Calculated properties

Calculations on the rubidium silver zinc selenide RbAgZnSe2 [Cmme, No. 67] with HLE17 yield a conduction-band effective mass of 0.32 mₑ.
With DFT-PBEsol, we obtain for Ge2Si [P3m1, No. 156] (ε_biax = -1.5% in the (0001) plane) a mean atomic volume of 21.2 Å³ per atom.
Calculations on intermetallic Zr2CuZn [P4/mmm, No. 123] with HSE12s (remark: without LO-TO splitting) yield a maximum zone-center phonon frequency (no LO-TO splitting) of 178 cm⁻¹.
With MACE-MPA-0 (machine-learned potential), we obtain for the strontium nickel tin germanide SrNiSnGe2 [I4mm, No. 107] a polycrystalline shear modulus in the Voigt-Reuss-Hill approximation of 29.43 GPa, a VRH-averaged elastic modulus E of 77.24 GPa, an elastic constant C11 of 104.9 GPa, an elastic constant C12 of 46.29 GPa, an elastic constant C13 of 51.39 GPa and an elastic constant C33 of 109.3 GPa.